[DD-PBE0 on HSE06 geometries] 4H-SiC in P63mc, O on C's site next to S on C's site, 4H polytype, charge +1, spin 1/2, on the hexagonal site of C and the hexagonal site of C, about C1 symmetry, nucleus: Si with 3 C at 1.83 to 1.85 Å and 1 S at 2.17 Å, 4.55 Å from the atom with the most spin (remark: probably depends on the cell's size; sensitive to the k-mesh; rough, as it's sensitive to the k-mesh; the isotropic part lacks core polarization): ²⁹Si Fermi contact term = -48.5 MHz, ²⁹Si anisotropic hyperfine parameter b (with A∥ = a + 2b) = -1.02 MHz